Simulation summary

The reaction 2 As (top layer) → As2(g) + a dimer vacancy (desorption of a group V dimer) at the two atoms of one dimer (bare As and bare As) on clean GaAs(001)-c(4×4)β, strained by +3.0% in its plane (middle dimer in its block, cell area 1.35 nm²) was studied in rev-vdW-DF2//r2SCAN+rVV10 (remark: not checked against measurements; for the first to leave a perfect terrace), where its reaction energy to the separated products equals 4.07 eV.

Within scalar-relativistic CCSD(T), an isolated neutral Zn–Hg atom pair (lowest electronic state found, relative to the separated-atom limit) (remark: not checked against measurements) is found to have an interaction energy ΔE_int at 2.4 Å of 0.618 eV, an interaction energy ΔE_int at 2.6 Å of 0.286 eV and an interaction energy ΔE_int at 2.8 Å of 0.126 eV.